First-principles data

Ni at the Σ13 (510)[001] symmetric tilt grain boundary in fcc Cu, substituting on the most open Cu site, one solute atom per 0.98 nm² | r2SCAN (remark: this method missed its lab check) | segregation energy from substitutional solution in bulk copper (negative when the solute is bound): 0.27 eV